First-principles data

| crystal | symmetry | case | functional | remark | ionization energy [eV] | measured |
|---|---|---|---|---|---|---|
| Ba$_2$TiSe$_4$ | - | (100) film, roughly 7 angstroms thick, using the ordered phase's crystallographic axes, outermost selenium atoms replaced by sulfur | vdW-DF3-opt1 | doubtful: the smearing may have much effect on the result | 4.29 | - |
| YBiO$_4$(010) surface | C2/c | 16.6-Å-thick slab | HSE06 | - | 8.23 | - |
| RbMgAgTe2 | I-4m2 | (100) surface, 13.4 Å film | PBEsol | - | 4.35 | - |
| LiAuC$_2$(11$\bar{2}$0) surface | P$\bar{6}$m2 | 13.1-Å-thick slab | LDA | - | 6.18 | - |
| VGaO3 | Cmcm | (110) surface, 9.0 Å film | LDA+U | not the ground state | 5.92 | - |
| Te(010) surface | P2$_1$2$_1$2$_1$ | 8.5-Å-thick slab | HSE06 | - | 4.88 | Te (P3121): ionisation energy 4.9 eV (photoemission threshold) |
| InGaS2 | P21/m | (010) surface, 11.0 Å film | r2SCAN | - | 5.05 | - |
| PbAt2 | P63mc | sheet, 1 layer | mBEEF | - | 6.24 | - |